Formula  Symmetry  Method  Result
Cs₂Sb  Pnma, no. 62  r2SCAN+rVV10  mean Bader basin volume (Cs) 41.4 Å³; mean Bader basin volume (Sb) 58.4 Å³
K4Pa3NbO12  Im-3m  r²SCAN  mean Bader basin volume (K) 18.1 Å³; mean Bader basin volume (Pa) 15.5 Å³; mean Bader basin volume (Nb) 9.3 Å³; mean Bader basin volume (O) 15.3 Å³
YBiS  P4/nmm, no. 129  r2SCAN+rVV10  mean Bader basin volume (Y) 16.0 Å³; mean Bader basin volume (Bi) 41.0 Å³; mean Bader basin volume (S) 29.2 Å³
Ti₄Al  Imma, no. 74  r²SCAN  mean Bader basin volume (Ti) 15.4 Å³; mean Bader basin volume (Al) 22.3 Å³
Ca₃Ni₃Zn₈  Immm, no. 71  r²SCAN  mean Bader basin volume (Ca) 13.5 Å³; mean Bader basin volume (Ni) 16.1 Å³; mean Bader basin volume (Zn) 18.6 Å³
Nb₄AuB₂S  P6̄m2, no. 187  r²SCAN  mean Bader basin volume (Nb) 13.2 Å³; mean Bader basin volume (Au) 23.8 Å³; mean Bader basin volume (B) 12.3 Å³; mean Bader basin volume (S) 18.0 Å³
TiV₂Ir  P4₂/mmc, no. 131  r²SCAN  mean Bader basin volume (Ti) 10.0 Å³; mean Bader basin volume (V) 11.2 Å³; mean Bader basin volume (Ir) 24.1 Å³
SrIrB  Cmce, no. 64  r²SCAN  mean Bader basin volume (Sr) 19.2 Å³; mean Bader basin volume (Ir) 28.1 Å³; mean Bader basin volume (B) 11.9 Å³